First-principles data

gas-phase reaction SiCl3OCH(CH3)2 → SiCl3OCHCH3 + CH3
functional: a collision-limit estimate on r2SCAN-D4//PBE0-D3(BJ) with Lindemann falloff
remark: not checked against measurements
log10 of the upper limit to the rate constant in s⁻¹ at 300 °C in 100 Pa of N2: -10.7

gas-phase reaction Cu(dmap)2 → Cu(CH3N(CH3)CH2CHO)(dmap) + CH3, dmap: 1-dimethylamino-2-propoxide
functional: a collision-limit estimate on PBE0-D3(BJ) with Lindemann falloff
remark: not checked against measurements; a species has a lower, rearranged form
log10 of the upper limit to the rate constant in s⁻¹ at 300 °C in 100 Pa of N2: -6.2